We ran hybrid DFT (HSE06) on triclinic SnHf2Rb2O7 [P-1] and found that its computed electronic band gap is 4.9 eV.
We ran DFT (r2SCAN) on orthorhombic Sn2BaTe2S [Imm2] (gap: HSE06, wavelength: 589, thickness: 500) and found that its computed EP at the smallest direct gap is 1.91 eV.